Calculated properties

## clean Si(001)-(2×1) apart from the reaction site, reaction BCl* → B* + Cl* (decomposition of an adsorbed fragment; the group's Cl moves to a surface Si atom that is two bonds from its site) bridging the two atoms of one dimer (Si and Si), 2.36 nm² supercell
transition-state theory on rev-vdW-DF2//r²SCAN+rVV10 results
remark: r2SCAN+rVV10 missed its lab check on barriers
log10 of the rate constant of crossing the barrier in s⁻¹ (400 °C): 4.3
log10 of the rate constant of crossing the barrier in s⁻¹ (600 °C): 6.1
log10 of the rate constant of crossing the barrier in s⁻¹ (800 °C): 7.3
log10 of the rate constant of crossing the barrier in s⁻¹ (1000 °C): 8.1

## α-cristobalite SiO<sub>2</sub>(101) with a single-silanol surface concentration of 4.9 × 10¹⁴ cm⁻², reaction O-H* + TiI4 → O-TiI3* + HI (first ligand exchange), cell area 1.63 nm²
transition-state theory on HSE06-D3(BJ)//r²SCAN+rVV10 results
remark: r2SCAN+rVV10 missed its lab check on barriers
log10 of the rate constant of crossing the barrier in s⁻¹ (from the adsorbed state, 300 °C): 7.0
log10 of the rate constant of crossing the barrier in s⁻¹ (from the adsorbed state, 400 °C): 7.8

## otherwise H-covered Si(001)-2×1 with unrebonded SB steps, reaction Cl* + H* → HCl(g) (recombinative desorption) at two neighbouring atoms of a step's edge (Ge-Cl and Ge-H), 4.73 nm² cell
transition-state theory on rev-vdW-DF2//r²SCAN+rVV10 results
remark: r2SCAN+rVV10 missed its lab check on barriers; a spin crossing wasn't calculated; a state with two lone dangling bonds may have a lower, spin-polarized form; the products lie above the transition state; the saddle may be that of another motion
log10 of the rate constant of crossing the barrier in s⁻¹ (400 °C): -0.6
log10 of the rate constant of crossing the barrier in s⁻¹ (600 °C): 2.8
log10 of the rate constant of crossing the barrier in s⁻¹ (800 °C): 4.9
log10 of the rate constant of crossing the barrier in s⁻¹ (1000 °C): 6.4